Simulation summary

Formula; Space group; Case; Functional; Remark; Result
hexagonal Rh3W; P63/mmc, no. 194; Ca replacing Rh, 1-in-18 replacement; HSE; -; electronic density of states near the Fermi level (within about 0.4 eV) 0.477 states/eV per atom
orthorhombic B2Fe2NbTa; Amm2, no. 38; neutral vacant Ta site, periodic cell with 30 atoms; r²SCAN; -; "electronic density of states near the Fermi level (within about 0.4 eV) 0.409 states/eV per atom; spin polarization P close to the Fermi level -20.54 %; total spin moment m_s of the cell 22.93 μB; maximum site-projected spin moment 2.774 μB"
orthorhombic Ca2Ga4InPt3; C222, no. 21; -; vdW-DF3-opt2; -; electronic density of states near the Fermi level (within about 0.4 eV) 0.453 states/eV per atom
Ta4InC3; P63/mmc; -; r²SCAN+rVV10; -; electronic density of states near the Fermi level (within about 0.4 eV) 0.273 states/eV per atom
TaMo15; Pm-3m; Pb substituting for Mo (site 2 of 4), 1 in 30; r²SCAN; -; electronic density of states near the Fermi level (within about 0.4 eV) 0.542 states/eV per atom
hexagonal Au3Co2Ti3; P-62m, no. 189; Cu replacing Au, 1-in-9 replacement; optB88-vdW; -; electronic density of states near the Fermi level (within about 0.4 eV) 0.727 states/eV per atom
triclinic C2N5Zr7; P-1, no. 2; O replacing N (site 1 of 3), 1-in-10 replacement; LDA; -; electronic density of states near the Fermi level (within about 0.4 eV) 0.299 states/eV per atom
cubic NNbTi3; Pm-3m, no. 221; -; HSE; -; electronic density of states near the Fermi level (within about 0.4 eV) 0.456 states/eV per atom
orthorhombic ordered NbAs0.125P0.875; Amm2, no. 38; -; HSE; -; electronic density of states near the Fermi level (within about 0.4 eV) 0.155 states/eV per atom
tetragonal Co2GeZn; P4/mmm, no. 123; Ni replacing Co, 1-in-16 replacement; GGA-PBEsol; doubtful: the cells may be in different spin or electronic states, so their differences needn't come from the stated change; electronic density of states near the Fermi level (within about 0.4 eV) 0.628 states/eV per atom
tetragonal Ni2Rh3; I4/mmm, no. 139; neutral vacant Ni site, periodic cell with 25 atoms; r²SCAN; doubtful: the cells may be in different spin or electronic states, so their differences needn't come from the stated change; electronic density of states near the Fermi level (within about 0.4 eV) 1.603 states/eV per atom
hexagonal yttrium disilicide; -; Ge replacing Si, 1-in-16 replacement; r²SCAN; -; electronic density of states near the Fermi level (within about 0.4 eV) 0.499 states/eV per atom